First-principles data

compound  space group  method  DOS at the Fermi level [per eV per atom]
YCo2CP  Cmcm  r2SCAN meta-GGA  0.54
CdI2-type palladium ditelluride  -  r2SCAN+rVV10  0.47
calcium nickel iridium arsenide Ca2NiIr3As4  P-4m2  r2SCAN meta-GGA  0.43
Cs5Au2Po  I4/mcm  r2SCAN meta-GGA  0.68
MgNi12Ga3  P4/mmm  r2SCAN meta-GGA  0.51
Sc2Mg2Ag2AuTl  P-4m2  r2SCAN meta-GGA  0.48
palladium aluminum oxide PdAlO2  R-3m  r2SCAN meta-GGA  0.11
intermetallic Ru3Rh  P6_3/mmc  r2SCAN meta-GGA  0.85
LaYNi3  Cmcm  r2SCAN meta-GGA  0.83
bismuth titanium sulfide BiTiS2  P3m1  r2SCAN+rVV10  0.63
LaCuON  P4/nmm  r2SCAN meta-GGA  0.12
Sc6TeSe5  C2/m  r2SCAN meta-GGA  0.57
Y3Rh9In3Si2  P-62m  r2SCAN meta-GGA  0.45
copper scandium selenide CuSc5Se4  I4/m  r2SCAN meta-GGA  0.30
samarium chromium boride SmCr2B6  Immm  r2SCAN meta-GGA  0.33
CaMg2Ni  Cmcm  r2SCAN meta-GGA  0.64
intermetallic TaNbVRu  P4mm  r2SCAN meta-GGA  0.48
strontium zirconium rhodium antimonide Sr2ZrRh4Sb3  P-4m2  r2SCAN meta-GGA  0.52
intermetallic MgIrZn2  Fm-3m  r2SCAN meta-GGA  0.36
neodymium cobalt antimonide NdCoSb2  P4/nmm  r2SCAN meta-GGA  0.39
intermetallic V4RuRh3  Pmc2_1  r2SCAN meta-GGA  0.57
Sr2Cu15Ga2  R-3m  r2SCAN meta-GGA  0.40
intermetallic RhAuBi4  C2/c  r2SCAN+rVV10  0.40
NaCl-type neodymium monobismuthide  -  r2SCAN+rVV10  0.12
intermetallic HfNbMo6  Amm2  r2SCAN meta-GGA  0.54
intermetallic Hf4Ru3Ir  I4/mmm  r2SCAN meta-GGA  0.42
intermetallic CaPd4Ag2  I4/mmm  r2SCAN meta-GGA  0.30
LaRuAl4Si2  P4/mmm  r2SCAN meta-GGA  0.35
W3Al8  C2/m  r2SCAN meta-GGA  0.065
TlCu2MnS4  I-42m  r2SCAN meta-GGA  0.37
intermetallic Zr2Mn3Ni4  C2/m  r2SCAN meta-GGA  0.70
intermetallic Mg6Rh5Au  Cmmm  r2SCAN meta-GGA  0.40